Computed values

Task: estimate the r²SCAN on HSE06 geometries result for Cd on C's site in C (Fd-3m) (charge -1, spin 1/2, about C3v symmetry, nucleus: C with 4 C at 1.52 to 1.55 Å, 5.38 Å from the atom with the most spin, mean of 3 alike) (remark: in a test radical the isotropic part was over 25% off the all-electron value).
Answer: carbon-13 contact hyperfine coupling 10.4 MHz and dipolar part of the ¹³C hyperfine interaction, (A∥ − A_iso)/2 1.36 MHz

Task: estimate the DD-PBE0 on HSE06 geometries result for the Au_Si defect in 3C-silicon carbide (F-43m) (3C polytype, charge 0, spin 3/2, about Td symmetry, nucleus: C with 3 Si at 1.85 Å and 1 Au at 2.12 Å, 2.12 Å from the atom with the most spin, mean of 4 alike).
Answer: carbon-13 contact hyperfine coupling 10.1 MHz, dipolar part of the ¹³C hyperfine interaction, (A∥ − A_iso)/2 10.3 MHz and integrated spin magnetization in the atom's Voronoi volume 0.380 electrons

Task: estimate the DD-PBE0 on HSE06 geometries result for C on O's site next to S on O's site in monoclinic HfO2 (P21/c) (charge +1, spin 1/2, on the O site with 3 Hf at a mean 2.08 Å and the O site with 3 Hf at a mean 2.08 Å, about C1 symmetry, nucleus: C with 1 S at 1.72 Å and 3 Hf at 2.20 to 2.37 Å, part of the defect and with the most spin).
Answer: carbon-13 contact hyperfine coupling 52.9 MHz, dipolar part of the ¹³C hyperfine interaction, (A∥ − A_iso)/2 57.1 MHz and integrated spin magnetization in the atom's Voronoi volume 0.624 electrons